{"compound": "tetragonal tantalum diantimonide", "space_group": "#129", "system": "constrained to the HfSb2 lattice", "method": "DFT (r2SCAN)", "mean nearest-neighbour distance [Å]": 3.004, "mean Ta-site bond distance (CN = 9) [Å]": 3.060}
{"compound": "Sc3In", "space_group": "P63/mmc", "system": "on the lattice of Ti3In", "method": "DFT (r2SCAN)", "mean nearest-neighbour distance [Å]": 2.900, "mean Sc-site bond distance (CN = 12) [Å]": 2.944}
{"compound": "BaSrCdAs2", "space_group": "Cmc21", "system": "on the lattice of BaSrMgAs2", "method": "DFT (r2SCAN)", "mean nearest-neighbour distance [Å]": 2.928, "mean Cd-site bond distance (CN = 4) [Å]": 2.791}
{"compound": "tetragonal germanium diselenide", "space_group": "#122", "system": "+3% biaxial strain parallel to (110), zero out-of-plane strain", "method": "DFT (r2SCAN)", "mean nearest-neighbour distance [Å]": 2.383, "shortest Ge–X distance (X in the first shell) [Å]": 2.383, "d_max from Ge to its first coordination shell [Å]": 2.385}
{"compound": "cubic Sc6SiGeC2", "space_group": "#225", "system": "+1.6% biaxial strain parallel to (001), zero out-of-plane strain", "method": "DFT (r2SCAN)", "mean nearest-neighbour distance [Å]": 2.415, "shortest Si–X distance (X in the first shell) [Å]": 3.154, "d_max from Si to its first coordination shell [Å]": 3.179}
{"compound": "orthorhombic zinc gallate", "space_group": "#63", "system": "constrained to the ZnAl2O4 lattice", "method": "hybrid DFT (HSE06)", "mean nearest-neighbour distance [Å]": 1.919, "mean Ga-site bond distance (CN = 6) [Å]": 1.943}
{"compound": "tetragonal zirconia", "method": "DFT (PBEsol)", "remark": "doubtful", "mean nearest-neighbour distance [Å]": 2.077}
{"compound": "FeSi-type ruthenium monosilicide", "space_group": "#198", "system": "+2.25% biaxial strain parallel to (001), zero out-of-plane strain", "method": "hybrid DFT (HSE06)", "mean nearest-neighbour distance [Å]": 2.382, "shortest Ru–X distance (X in the first shell) [Å]": 2.382, "d_max from Ru to its first coordination shell [Å]": 2.920}